Task: estimate the DFT (r2SCAN) result for tetragonal HfTiMn2Ir2Al2 (P-4m2, tetragonal).
Answer: shortest Mn–Al distance 2.65 angstrom, shortest Ti–Mn distance 2.65 angstrom, shortest Ir–Al distance 2.66 angstrom, shortest Ti–Ir distance 2.66 angstrom and shortest Hf–Ir distance 2.74 angstrom

Q: What does DFT (r2SCAN) give for tetragonal PtBe12 (I4/mmm, tetragonal)?
A: The Be–Be nearest-neighbor distance is 2.09 angstrom and the shortest Pt–Be distance is 2.52 angstrom.

Task: estimate the DFT (r2SCAN) result for HfRh2Cu (Fm-3m).
Answer: shortest Hf–Rh distance 2.68 angstrom and shortest Rh–Cu distance 2.68 angstrom

Task: estimate the DFT (r2SCAN) result for HoZn2 (Imma).
Answer: Zn–Zn nearest-neighbor distance 2.54 angstrom and shortest Ho–Zn distance 3.01 angstrom

Task: estimate the DFT (r2SCAN) result for Cu2OSe (Cmcm).
Answer: shortest Cu–O distance 1.88 angstrom and shortest Cu–Se distance 2.37 angstrom

Q: What does DFT (r2SCAN) give for Ba2Mg3Zn2 (C2/m)?
A: The shortest Mg–Zn distance is 2.86 angstrom and the shortest Ba–Zn distance is 3.50 angstrom.

Task: estimate the DFT (r2SCAN) result for tetragonal SrAuZn2Si (I4mm, tetragonal).
Answer: shortest Au–Si distance 2.51 angstrom, shortest Zn–Si distance 2.53 angstrom and shortest Sr–Au distance 3.26 angstrom

Q: What does DFT (r2SCAN) give for rhombohedral NaBi2ScO6 (R3, rhombohedral)?
A: The shortest Sc–O distance is 2.08 angstrom, the shortest Bi–O distance is 2.09 angstrom and the shortest Na–O distance is 2.34 angstrom.

Q: What does r2SCAN+rVV10 give for BaLaSb2S6 (P21/c)?
A: The S–S nearest-neighbor distance is 2.12 angstrom, the shortest Sb–S distance is 2.46 angstrom, the shortest La–S distance is 2.93 angstrom and the shortest Ba–S distance is 3.15 angstrom.

Q: What does DFT (r2SCAN) give for tetragonal K2Ga3 (I4/mmm, tetragonal)?
A: The Ga–Ga nearest-neighbor distance is 2.51 angstrom, the K–K nearest-neighbor distance is 3.21 angstrom and the shortest K–Ga distance is 3.46 angstrom.

Q: What does r2SCAN+rVV10 give for C17H15BrN2O3 (P-1)?
A: The shortest C–Br distance is 1.90 angstrom.

Task: estimate the DFT (r2SCAN) result for orthorhombic Hf4ZnC2 (Cmcm, orthorhombic).
Answer: shortest Hf–C distance 2.26 angstrom and shortest Hf–Zn distance 2.67 angstrom

Q: What does r2SCAN+rVV10 give for rhombohedral Ba8PN3Br4 (R-3m, rhombohedral)?
A: The shortest Ba–N distance is 2.82 angstrom, the shortest Ba–P distance is 3.04 angstrom and the shortest Ba–Br distance is 3.33 angstrom.

Q: What does r2SCAN+rVV10 give for C26H34N2O4 (P-1)?
A: The shortest C–H distance is 1.08 angstrom, the shortest C–O distance is 1.25 angstrom, the C–C nearest-neighbor distance is 1.36 angstrom and the shortest C–N distance is 1.39 angstrom.

Task: estimate the DFT (r2SCAN) result for TiTaW14 (Cmmm).
Answer: W–W nearest-neighbor distance 2.72 angstrom, shortest Ta–W distance 2.75 angstrom and shortest Ti–W distance 2.75 angstrom

Q: What does r2SCAN+U give for Tl2Co3RuF12 (C2/m)?
A: The shortest Ru–F distance is 1.92 angstrom, the shortest Co–F distance is 1.99 angstrom and the shortest Tl–F distance is 2.70 angstrom.